First-principles data

gas-phase reaction Ru(acac)3 + NH3 → Ru(NH2)(acac)2 + Hacac, acac: acetylacetonato by transition-state theory on PBE0-D3(BJ) (remark: not checked against measurements; the saddle lies below the separated products; a lower saddle may have been missed; the barrier from the reactants' complex may be much higher) => log10 of the effective first-order rate constant in s⁻¹ for 100 Pa of coreactant at 200 °C -9.0, log10 of the effective first-order rate constant in s⁻¹ for 100 Pa of coreactant at 300 °C -6.9, log10 of the effective first-order rate constant in s⁻¹ for 100 Pa of coreactant at 400 °C -5.5